DFT results

Cd2Hg4STe5 (P3m1), +1.5% uniaxial strain along [1-100] by r2SCAN -> mean transverse strain -0.537 %
rutile germanium dioxide, uniaxially strained by +0.8% along [001] by LDA -> energy relative to the unstrained cell 0.790 meV/atom, uniaxial stress, positive in tension 3.356 GPa
CrB-type tantalum monoboride, sheared by +1.5% between the [100] and [010] axes by r2SCAN -> lowest optical phonon at the zone centre (negative if imaginary) 169.5 cm⁻¹
ordered In0.5Ga0.5P0.25As0.75 (R3m, no. 160), +2% biaxial strain parallel to (10-10) by r2SCAN -> lowest optical phonon at the zone centre (negative if imaginary) 40.41 cm⁻¹
Al3 Ni1 Ru2 (P-3m1, no. 164), 7.5 GPa by HSE12s (remark: without LO-TO splitting) -> highest zone-center phonon 388 cm⁻¹
Al4 Cu2 Rh1 (Cmmm, no. 65) by r2SCAN -> elastic Debye temperature 545.5 K
As1 Be1 K2 P1 Rb2 (R3m, no. 160), uniaxially strained by -3% along [11-20] by HSE06 -> calculated band gap 1.49 eV
In1 S3 Sb1 (R3c, no. 161) by HSE06 -> formation energy -0.39 eV per atom